DFT results

Task: estimate the MACE-MPA-0 (machine-learned potential) result for I substituting for Te (site 1 of 2) in Sn2SSeTe2 in P3m1 (1 in 8) (remark: doubtful: it includes the strain energy of another functional's geometry).
Answer: ΔE_sub -0.54 eV

Task: estimate the r²SCAN result for Ti substituting for Ta (site 1 of 2) in Ta2NbP3 in C2 (1 in 10).
Answer: ΔE_sub -0.10 eV

Task: estimate the PBEsol result for a substitutional selenium impurity at the carbon site (next to 6 Ti) in RuVTiC in P-3m1, No. 164 (sublattice concentration 1/8).
Answer: ΔE_sub 2.95 eV

Q: What does MACE-MPA-0 (machine-learned potential) give for a substitutional boron impurity at the silicon site (site 3 of 4) in silicon carbide in Cm, No. 8 (sublattice concentration 1/16)?
A: The ΔE_sub is 0.85 eV.

Q: What does MACE-MPA-0 (machine-learned potential) give for a substitutional boron impurity at the nitrogen site in Nb3HfC2N2 in P-6m2, No. 187 (sublattice concentration 1/8)?
A: The ΔE_sub is 1.29 eV.

Q: What does PBEsol give for C substituting for N in wurtzite GaN in P63mc (1 in 18) (remark: doubtful: it includes the strain energy of another functional's geometry)?
A: The ΔE_sub is 4.13 eV.

Task: estimate the PBE result for Ta substituting for Ti in Ti4NbRu5 in P4/m (1 in 12) (remark: doubtful: it includes the strain energy of another functional's geometry).
Answer: ΔE_sub 0.83 eV

Q: What does rev-vdW-DF2 give for a substitutional antimony impurity at the tellurium site (site 3 of 3) in ordered MoSe0.5Te1.5 in P3m1, No. 156 (sublattice concentration 1/12) (remark: doubtful)?
A: The ΔE_sub is 1.03 eV.

Task: estimate the PET-OMat-S (machine-learned potential) result for P substituting for S in CaS in R-3m (under +1.2% of biaxial strain in the (111) plane, 1 in 16).
Answer: ΔE_sub 2.91 eV

Task: estimate the PBEsol result for As substituting for S in Pb2SSe in R-3m (1 in 7) (remark: doubtful).
Answer: ΔE_sub 1.69 eV

Q: What does PBEsol give for Bi substituting for Sb (next to 3 Co and 1 Ni) in Mn2CoNiSb2 in R3m (1 in 8)?
A: The ΔE_sub is 0.98 eV.

Q: What does rev-vdW-DF2 give for a substitutional antimony impurity at the selenium site (site 4 of 4) in SnSSe in Cm, No. 8 (sublattice concentration 1/8) (remark: doubtful: it includes the strain energy of another functional's geometry)?
A: The ΔE_sub is 1.51 eV.